Calculated properties

* Sr2Cu2CoAlO7 (Ima2): r2SCAN+U principal component of the electric field gradient at the aluminum site -2.73 ×10²¹ V/m², asymmetry parameter of the electric field gradient at Al 0.06, magnitude of e²qQ/h at the Al site 9.69 MHz, highest ν_NQR(Al) 2.91 MHz
* LiTlZnTe2 (C2/m): r2SCAN+rVV10 principal component of the electric field gradient at the zinc site 1.66 ×10²¹ V/m², asymmetry parameter of the electric field gradient at Zn 0.57, magnitude of e²qQ/h at the Zn site 4.89 MHz, highest ν_NQR(Zn) 1.39 MHz
* Sr2Ir3AuSn4 (P-4m2): r2SCAN meta-GGA principal component of the electric field gradient at the strontium site 2.42 ×10²¹ V/m², asymmetry parameter of the electric field gradient at Sr 0.58, magnitude of e²qQ/h at the Sr site 17.8 MHz, highest ν_NQR(Sr) 2.89 MHz
* orthorhombic MgLaRbTe3 (Cmcm, #63): r2SCAN+rVV10 principal component of the electric field gradient at the rubidium site -0.47 ×10²¹ V/m², asymmetry parameter of the electric field gradient at Rb 0.80, magnitude of e²qQ/h at the Rb site 1.52 MHz, highest ν_NQR(Rb) 0.837 MHz, principal component of the electric field gradient at the lanthanum site 5.70 ×10²¹ V/m², asymmetry parameter of the electric field gradient at La 0.24
* monoclinic RuAsSe (P21/c, #14): r2SCAN meta-GGA principal component of the electric field gradient at the ruthenium site -7.98 ×10²¹ V/m², asymmetry parameter of the electric field gradient at Ru 0.15, magnitude of e²qQ/h at the Ru site 88.7 MHz, highest ν_NQR(Ru) 26.5 MHz, principal component of the electric field gradient at the arsenic site 25.6 ×10²¹ V/m², asymmetry parameter of the electric field gradient at As 0.16
* rhombohedral NaLi3N4O12 (R32, #155): r2SCAN meta-GGA principal component of the electric field gradient at the sodium site -0.57 ×10²¹ V/m², asymmetry parameter of the electric field gradient at Na 0.00, magnitude of e²qQ/h at the Na site 1.44 MHz, highest ν_NQR(Na) 0.722 MHz, principal component of the electric field gradient at the lithium site -0.019 ×10²¹ V/m², asymmetry parameter of the electric field gradient at Li 0.90
* tetragonal CuCoHf6 (I4/mmm, #139): r2SCAN meta-GGA principal component of the electric field gradient at the cobalt site -2.43 ×10²¹ V/m², asymmetry parameter of the electric field gradient at Co 0.00, magnitude of e²qQ/h at the Co site 24.7 MHz, highest ν_NQR(Co) 5.30 MHz, principal component of the electric field gradient at the copper site -1.83 ×10²¹ V/m², asymmetry parameter of the electric field gradient at Cu 0.00
* orthorhombic Zn3Ca2 (Immm, #71): r2SCAN meta-GGA principal component of the electric field gradient at the calcium site -0.89 ×10²¹ V/m², asymmetry parameter of the electric field gradient at Ca 0.95, magnitude of e²qQ/h at the Ca site 0.874 MHz, highest ν_NQR(Ca) 0.169 MHz
* orthorhombic Pd2Ba6P (Pnnm, #58): r2SCAN meta-GGA principal component of the electric field gradient at the phosphorus site -1.20 ×10²¹ V/m², asymmetry parameter of the electric field gradient at P 0.75
* hexagonal Sm2OSeF2 (P63/m, #176): r2SCAN meta-GGA principal component of the electric field gradient at the oxygen site 1.29 ×10²¹ V/m², asymmetry parameter of the electric field gradient at O 0.13, magnitude of e²qQ/h at the O site 0.797 MHz, highest ν_NQR(O) 0.238 MHz, principal component of the electric field gradient at the selenium site -5.00 ×10²¹ V/m², asymmetry parameter of the electric field gradient at Se 0.68
* hexagonal Al3OsSc3Si2 (P-62m, #189): r2SCAN meta-GGA principal component of the electric field gradient at the scandium site -2.12 ×10²¹ V/m², asymmetry parameter of the electric field gradient at Sc 0.74, magnitude of e²qQ/h at the Sc site 11.3 MHz, highest ν_NQR(Sc) 2.27 MHz, principal component of the electric field gradient at the aluminum site -3.06 ×10²¹ V/m², asymmetry parameter of the electric field gradient at Al 0.65
* orthorhombic InAg2Ba3 (Cmmm, #65): r2SCAN meta-GGA principal component of the electric field gradient at the silver site -0.97 ×10²¹ V/m², asymmetry parameter of the electric field gradient at Ag 0.14, principal component of the electric field gradient at the indium site -7.54 ×10²¹ V/m², asymmetry parameter of the electric field gradient at In 0.94, magnitude of e²qQ/h at the In site 141 MHz, highest ν_NQR(In) 21.7 MHz